First-principles data

With PET-OMAD-S (machine-learned potential), we obtain for the (0001) facet of SnGe (P-6m2, #187) (21.6 Å film, hydrogen-capped) a surface energy referenced to the bulk and molecular H2 of 0.437 J/m². Calculations on an As dopant on a C site (AsC) (site 2 of 5) in 15R-silicon carbide (R3m, #160) (1 in 20) with LDA (remark: doubtful: it includes the strain energy of another functional's geometry) yield a substitution energy of 3.9 eV. With PBE, we obtain for an As dopant on a Si site (AsSi) (site 4 of 6) in GeSi11 (P1, #1) (1 in 33) a lattice parameter along the a axis of 5.487 Å, a length of lattice vector b of 6.734 Å, a cell parameter along the c axis of 7.797 Å, a mean distance between the dopant and its 4 nearest neighbours of 2.451 Å and a lattice volume change on a per-atom basis of 0.063 %. With HSE06@PBE, we obtain for the (11-20) facet of Li2HCl (R-3m, #166) (8.3 Å film) a conduction band minimum below the vacuum level of 1.4 eV. With GFN1-xTB (tight binding), we obtain for GeSi2N4 (I-42d, #122) a volume of 11 Å³ per atom. Calculations on a Cu dopant on an Ir site (CuIr) in Ru5Ir (R32, #155) (1 in 4) with r2SCAN yield a N(E) within ~0.4 eV of EF of 0.845 states/eV per atom. With WC, we obtain for the (0 1 0) facet of Ga2AlAsSb2 (Imm2, #44) (6.4 Å film) a computed bandgap energy of 0.0 eV. Calculations on the (0 1 0) facet of MgCdZn2Te4 (Cm, #8) (6.6 Å film) with PBE0@PBE yield a computed minimum direct band gap of 3.308 eV. Calculations on GeSc2Se2Te2 (Imm2, #44) with r2SCAN (remark: doubtful: it includes the strain energy of another functional's geometry) yield a formation energy of -1.1 eV/atom. With HSE03, we obtain for the (1 0 0) facet of O'3-sodium nickelate (10.0 Å film) a magnetic moment of 0.2 μ_B/atom. Calculations on the (1 1 0) facet of Ba2AgSb (Fm-3m, #225) (14.8 Å film) with PBE+D3(BJ) yield a conduction band minimum below the vacuum level of 2.1 eV. With PBE, we obtain for a neutral Ti-on-Sr antisite in cubic SrTiO3 (Pm-3m) (40-atom cell, from the pure elements) a ΔEf of 4.7 eV. Calculations on a 2D form of α-germanium monoselenide (Pnma, #62) (3 layers) with rev-vdW-DF2 (remark: doubtful) yield a cleaving energy of 0.5 J/m². Calculations on the (1 1 0) facet of copper monoselenide (F-43m, #216) (5.7 Å film) with r2SCAN yield an E_vac − EF of 5.8 eV. Calculations on Cd2TeS (Cm, #8) with PBEsol (remark: doubtful) yield an ε∞ (isotropic average) of 7.848 and an orientationally averaged refractive index in the long-wavelength limit of 2.801. With LDA, we obtain for Te substituting for I (site 1 of 2) in Sb2SSeI2 (P21/m) (12.5% Te) a computed largest gap near EF of 0.754 eV and a computed energy of the lowest unoccupied state relative to the highest occupied state of 0.000 eV.